{"formula": "AgAlBLiS4", "sg": "I-4", "xc": "r2SCAN", "volume per atom [Å^3/atom]": 18.2}
{"formula": "FeNO4", "sg": "Pna21", "xc": "r2SCAN+U+rVV10", "volume per atom [Å^3/atom]": 13.2}
{"formula": "As2CaO6", "sg": "C2/c", "xc": "HSE06", "volume per atom [Å^3/atom]": 15.3}
{"formula": "InPaRu2", "sg": "Fm-3m", "xc": "r2SCAN+rVV10", "volume per atom [Å^3/atom]": 18.2}
{"formula": "Bi4CuDy2Mg2Ni", "sg": "Pmm2", "xc": "HSE06+D3", "volume per atom [Å^3/atom]": 23.4}
{"formula": "As2Ca15Mg6S12Sb4", "sg": "C2/m", "xc": "r2SCAN+rVV10", "volume per atom [Å^3/atom]": 24.7}
{"formula": "GaGeRu2", "sg": "Fm-3m", "xc": "r2SCAN", "volume per atom [Å^3/atom]": 13.5}
{"formula": "CdGe2MgP4", "sg": "I-4", "xc": "r2SCAN+rVV10", "volume per atom [Å^3/atom]": 22.0}